DFT results

When Cd4Te3S [Pmm2] is calculated with r2SCAN+rVV10 and r2SCAN, the strongest Raman line is 100 cm-1, the strongest Raman line percent of area is 24, the strongest Raman line efficiency is 320 ×10⁻⁹ per cm per sr, the total Raman efficiency is 1400 ×10⁻⁹ per cm per sr and the mean electronic permittivity is 7.15. When GaReSi [P4/nmm] is calculated with r²SCAN, the strongest Raman line is 448 cm-1, the strongest Raman line percent of area is 68, the strongest Raman line efficiency is 4400 ×10⁻⁹ per cm per sr, the total Raman efficiency is 6600 ×10⁻⁹ per cm per sr and the mean electronic permittivity is 19.51.